{"compound": "Al₂YLuO₆", "space_group": "P4/mmm, No. 123", "method": "PBEsol", "cell volume per atom [Å³ per atom]": 9.9}
{"compound": "NbInO₂S₂", "space_group": "P2₁, No. 4", "system": "under biaxial strain of +1.6% in the (001) plane", "method": "PBEsol", "cell volume per atom [Å³ per atom]": 16.1}
{"compound": "ScInO₃", "space_group": "P3m1, No. 156", "method": "r²SCAN", "cell volume per atom [Å³ per atom]": 11.8}
{"compound": "NiPtGeSi", "space_group": "Pm, No. 6", "system": "under 5 GPa", "method": "optB88-vdW", "cell volume per atom [Å³ per atom]": 14.3}
{"compound": "Al₈MoTi₃", "space_group": "Amm2, No. 38", "system": "uniaxial [100] strain of -1.5%", "method": "PBEsol", "cell volume per atom [Å³ per atom]": 15.3}
{"compound": "Bi₂Mg₂Sr", "space_group": "P-3m1, No. 164", "method": "PET-OMat-S (machine-learned potential)", "cell volume per atom [Å³ per atom]": 32.9}
{"compound": "InNb₄C₃", "space_group": "P6₃/mmc, No. 194", "method": "r²SCAN", "cell volume per atom [Å³ per atom]": 13.5}
{"compound": "LuBiAl2O6", "space_group": "P4/mmm", "method": "MACE-MPA-0 (machine-learned potential)", "cell volume per atom [Å³ per atom]": 10.4}
{"compound": "AlBAs₂", "space_group": "R3m, No. 160", "method": "PW91", "cell volume per atom [Å³ per atom]": 18.7}
{"compound": "SnBiSbS4", "space_group": "I-4m2", "system": "at 1 GPa", "method": "PET-OMAD-S (machine-learned potential)", "cell volume per atom [Å³ per atom]": 24.0}
{"compound": "ZnCoO₂", "space_group": "Cm, No. 8", "system": "under biaxial strain of -1% in the (001) plane", "method": "MACE-MPA-0 (machine-learned potential)", "cell volume per atom [Å³ per atom]": 12.3}
{"compound": "Al₂Cs₂Br₃Cl₃", "space_group": "Fmm2, No. 42", "method": "LDA", "cell volume per atom [Å³ per atom]": 28.7}
{"compound": "Cu₂CN₂", "space_group": "I4/mmm, No. 139", "system": "under biaxial strain of -2.25% in the (100) plane", "method": "WC", "cell volume per atom [Å³ per atom]": 11.8}
{"compound": "TaPtSi2", "space_group": "P4/mmm", "method": "r²SCAN", "cell volume per atom [Å³ per atom]": 14.5}
{"compound": "RuSi₂", "space_group": "Fm-3m, No. 225", "method": "WC", "cell volume per atom [Å³ per atom]": 15.2}
{"compound": "Na₆SbPTe₈", "space_group": "Amm2, No. 38", "method": "PBE", "cell volume per atom [Å³ per atom]": 32.1}